{"compound": "N diffusion along the coincidence interface of Ir(111) with Ta-terminated WC-type TaN(0001)", "system": "matched at 16:13 surface cells, rotated by 13.9°, TaN strained by 2.7% and 2.7%", "method": "RPBE", "remark": "the same calculation in r2SCAN missed its lab check; an idealized interface", "segregation energy from the energetically most favorable site in bulk iridium (negative if exothermic) [eV]": -2.84}
{"compound": "Cl diffusion along the Σ3 (112)[1-10] symmetric tilt grain boundary in fcc Ir", "method": "RPBE", "remark": "the same calculation in r2SCAN missed its lab check", "segregation energy from the energetically most favorable site in bulk iridium (negative if exothermic) [eV]": -1.47}